DFT results

Crystal & Symmetry & System & Functional & Remark & Result & lab value \\
\hline
SrTiCu & Cmcm, orthorhombic & - & r²SCAN & the magnetic order is undecided & net spin moment 0.05 Bohr magnetons per atom & - \\
LaVMn2 & P2_1/c, monoclinic & - & r²SCAN & - & calculated Eg 0.00 eV & - \\
BaLa2Mn3N6 & C2 & - & r²SCAN & - & shear modulus 54 GPa; tensile modulus 141 GPa & - \\
HfZr2C & Cm & - & r²SCAN & - & net spin moment 0.00 Bohr magnetons per atom & - \\
SrCaNd2Co4 & P3m1, trigonal & - & r²SCAN & 4f moments left out & largest atomic magnetic moment 1.71 μ_B; saturation magnetisation μ_0M_s 0.03 T; spin polarization ratio at the Fermi energy (absolute value) 17 %; lowest energy among non-FM spin configurations, referenced to FM -39 meV per magnetic atom & - \\
Ba3Zn2O5 & P2_1/c, monoclinic & - & r²SCAN & - & volume per atom 17.3 Å3/atom & - \\
VCr2Cu & Cmme, orthorhombic & - & r²SCAN & - & volume per atom 12.7 Å3/atom & - \\
Fe2CoNi2Pt(1 0 3) & P4/mmm, tetragonal & - & r²SCAN & - & E_vac − EF 4.91 eV & - \\
Ge3MoN4 & P-3m1, trigonal & - & r²SCAN & - & ρ 6.06 g cm⁻³; energy above the lowest-energy combination of other phases 22 meV per atom; cohesive energy of the solid 4.79 eV/atom; total DOS at the Fermi energy 0.07 per eV per atom & - \\
TiO2 (titanium dioxide) & C2, monoclinic & (4 0 -3) facet & r²SCAN & - & surface energy γ 0.89 J m-2 & TiO2 (rutile, P42/mnm): mean surface energy 2.2 J/m² (calorimetry) \\
TiGe5 & Pmma, orthorhombic & - & r²SCAN & - & volume per atom 20.5 Å3/atom & - \\
Ca4CoN4 & I4/m, tetragonal & - & r²SCAN & - & largest atomic magnetic moment 2.02 μ_B; saturation magnetisation μ_0M_s 0.00 T; lowest energy among non-FM spin configurations, referenced to FM -23 meV per magnetic atom & - \\
Ag2HfSiO5 & Pm, monoclinic & - & r²SCAN & - & ρ 7.04 g cm⁻³; energy above the lowest-energy combination of other phases 59 meV per atom; cohesive energy of the solid 5.73 eV/atom & - \\
CaScCCl & P6_3mc, hexagonal & - & HSE06 & - & calculated Eg 2.32 eV & - \\
AlVO(BO3) & Pnma, orthorhombic & - & r²SCAN+U & - & largest atomic magnetic moment 2.13 μ_B; saturation magnetisation μ_0M_s 0.00 T; lowest energy among non-FM spin configurations, referenced to FM -123 meV per magnetic atom & - \\
CuAu-ordered InGaSb2 & P-4m2 & - & r²SCAN+rVV10 & - & ρ 5.63 g cm⁻³; energy above the lowest-energy combination of other phases 18 meV per atom; cohesive energy of the solid 2.99 eV/atom & - \\